dissociation of adsorbed hfac into CF2C(O)CHC(CF3)O* and F* on Ru(0001), hfac: hexafluoroacetylacetonate by harmonic transition-state theory on optB88-vdW//rev-vdW-DF2 (remark: the same calculation in rev-vdW-DF2 missed its lab check on barriers) → base-10 logarithm of the forward reaction rate constant in s⁻¹ at 200 °C 6.5, base-10 logarithm of the forward reaction rate constant in s⁻¹ at 300 °C 7.6, base-10 logarithm of the forward reaction rate constant in s⁻¹ at 400 °C 8.5, log10(k_rev/s⁻¹) at 300 °C, per site at unit coverages 1.8
elementary step N2H4* + Br* ⟶ NH2NH* + HBr* on Br-precovered Mo(110) at 3.6 Br per nm², 1.12 nm² of surface per periodic cell by harmonic transition-state theory on RPBE//rev-vdW-DF2 → log10 of the forward rate constant in site⁻¹ s⁻¹ at 200 °C and unit coverages -5.8, log10 of the forward rate constant in site⁻¹ s⁻¹ at 300 °C and unit coverages -2.4, log10 of the forward rate constant in site⁻¹ s⁻¹ at 400 °C and unit coverages 0.1, log10(k_rev/s⁻¹) at 300 °C, per site at unit coverages 8.0